Simulation summary

We ran DFT-r2SCAN on an O dopant on a F site (O_F) (site 4 of 4) in Al₂F₉Ga [Cmmm] (1 out of 18) and found that its a-axis length is 5.179 Å, its unit-cell edge length b is 15.54 Å, its c-axis length is 3.664 Å, its average of the 2 shortest interatomic distances from the doping site is 1.841 Å and its relative change in volume per atom is 0.604 %.
When a N dopant on an O site (N_O) (site 2 of 3) in HfO₈Si₃ [C2/m] (N doping level: 6.25%) is calculated with DFT-PBEsol, the a-axis length is 8.542 Å, the unit-cell edge length b is 5.774 Å, the c-axis length is 4.354 Å, the average of the 2 shortest interatomic distances from the doping site is 1.773 Å and the relative change in volume per atom is 0.452 %.
We ran DFT-PBE on wurtzite gallium nitride and found that its a-axis length is 3.218 Å, its c-axis length is 5.242 Å, its mass per unit volume is 5.917 g cm⁻³, its mean nearest-neighbor separation is 1.967 Å and its min. internuclear distance is 1.967 Å. In experiments on it, a = 3.18, c = 5.166 Å (300 K) and the density is 6.1 g/cm³ (wurtzite, 300 K).
When a Si dopant on an As site (Si_As) in AsBiCa₄ [I4mm] (1 out of 5) is calculated with DFT-PBEsol, the a-axis length is 4.645 Å, the c-axis length is 16.34 Å, the average of the 9 shortest interatomic distances from the doping site is 3.151 Å and the relative change in volume per atom is -0.072 %.
When a Sc dopant on an Y site (Sc_Y) in cubic Laves phase Ir₂Y (1 out of 8) is calculated with DFT-r2SCAN, the a-axis length is 7.528 Å, the average of the 16 shortest interatomic distances from the doping site is 3.127 Å and the relative change in volume per atom is -0.818 %.
When Al₁₀NbW [P312] is calculated with DFT-PBE, the a-axis length is 4.951 Å and the c-axis length is 8.982 Å.
When an O dopant on a N site (O_N) in willemite-II silicon nitride [I-43d] (1 out of 16) is calculated with DFT-PBEsol, the a-axis length is 6.474 Å, the average of the 3 shortest interatomic distances from the doping site is 1.820 Å and the relative change in volume per atom is 0.766 %.
When tungsten trioxide (WO₃) [P-42₁m] is calculated with DFT-r2SCAN, the a-axis length is 7.592 Å and the c-axis length is 3.892 Å.
We ran DFT-PBE on a 2D form of SSeSn and found that its a-axis length is 3.784 Å, its mean nearest-neighbor separation is 2.657 Å, its out-of-plane distance between the outermost atoms is 3.074 Å and its average distance d_avg from Sn to the 6 nearest atoms is 2.672 Å.
When ordered Ni₂Ge₀.₂₅Si₀.₇₅ [Pm] is calculated with DFT-PBEsol, the a-axis length is 4.951 Å, the unit-cell edge length b is 3.722 Å and the c-axis length is 7.050 Å.
When Al₃As₄Ga₂P [I-4m2] is calculated with DFT-PBEsol, the a-axis length is 3.988 Å, the c-axis length is 28.07 Å, the mass per unit volume is 4.100 g cm⁻³, the mean nearest-neighbor separation is 2.433 Å and the min. internuclear distance is 2.394 Å.
When a Mg dopant on an In site (Mg_In) (4-fold site) in indium sulfide (In₂S₃) [Cc] (Mg doping level: 25%) is calculated with DFT-PBEsol, the a-axis length is 11.70 Å, the unit-cell edge length b is 6.841 Å, the c-axis length is 7.798 Å, the average of the 4 shortest interatomic distances from the doping site is 2.453 Å and the relative change in volume per atom is 1.031 %.
When zirconia (ZrO₂) [Pnma] is calculated with DFT-PBEsol, the a-axis length is 6.495 Å, the unit-cell edge length b is 4.006 Å and the c-axis length is 9.685 Å.
When AgCl₂Li [C2/m] is calculated with DFT-PBE, the a-axis length is 12.68 Å, the unit-cell edge length b is 3.795 Å and the c-axis length is 6.748 Å.
When ordered Ge₀.₈₁₂₅Si₀.₁₈₇₅ [Cm] is calculated with DFT-PBE, the a-axis length is 26.44 Å, the unit-cell edge length b is 4.041 Å and the c-axis length is 6.982 Å.
We ran DFT-PBE on an In dopant on a Si site (In_Si) in Cu₄Si₂Zr₃ [P31m] (1 out of 6) and found that its a-axis length is 6.429 Å, its c-axis length is 4.039 Å, its average of the 3 shortest interatomic distances from the doping site is 2.606 Å and its relative change in volume per atom is 2.469 %.